First-principles data

Q: What does DFT (PBEsol) give for Au1 Ra2 Tl1 (Pmma, orthorhombic)?
A: The formation energy is -0.45 eV per atom.

Task: estimate the DFT (PBEsol) result for In2 Se2 Te1 (Cc, monoclinic).
Answer: mass density 5.51 g cm⁻³

Task: estimate the r2SCAN meta-GGA result for Ge1 Ni1 Pt2 (P4/mmm, tetragonal).
Answer: mass density 15.61 g cm⁻³, ΔE vs. competing phases 61 meV atom⁻¹, cohesion energy 5.24 eV per atom and total DOS at the Fermi energy 0.25 per eV per atom

Q: What does DFT (PBEsol) give for SrAs (P-6m2) (wavelength: 633, thickness: 10) (remark: only rough, in a semimetal)?
A: The median-to-maximum ratio of the plasma frequencies along the three principal axes is 0.33.

Q: What does HSE06 hybrid DFT give for BaFe₂As₂ (barium iron arsenide) (I4/mmm, tetragonal)?
A: The calculated Eg (direct) is 0.59 eV.

Task: estimate the r2SCAN, for one domain at 0 K result for K₂ReH₉ (potassium enneahydridorhenate) (P-62m, hexagonal).
Answer: abs(d33) 0.0 pC/N

Q: What does r2SCAN+rVV10 give for Cd3Se2Br2 (P-4m2)?
A: The mass density is 5.13 g cm⁻³, the ΔE vs. competing phases is 41 meV atom⁻¹ and the cohesion energy is 2.59 eV per atom.

Task: estimate the r2SCAN meta-GGA result for Ba1 La1 Nb2 O6 (Fm-3m, cubic).
Answer: calculated VBM–CBM gap 0.00 eV

Task: estimate the r2SCAN meta-GGA result for tetragonal germanium monophosphide.
Answer: energy width of the hyperbolic regime 0.70 eV, C*ab 10, L* colour parameter 75, a* 6, b* (yellowness/blueness) -8 and lowest principal plasma energy 3.12 eV

Q: What does PBEsol with the coupling to phonons give for Be1 Nb1 Si1 (P6₃/mmc, hexagonal)?
A: The linear specific heat coefficient is 3.22 mJ/(mol K²).

Q: What does r2SCAN+rVV10 give for C54 TiGe2 (Fddd)?
A: The formation energy is -0.43 eV per atom.

Q: What does HSE06 hybrid DFT give for Zn₂GeO₄ (zinc orthogermanate) (Pbam, orthorhombic)?
A: The calculated VBM–CBM gap is 3.49 eV.
As measured, Zn2GeO4 (R-3) has a band gap of 4.68 eV.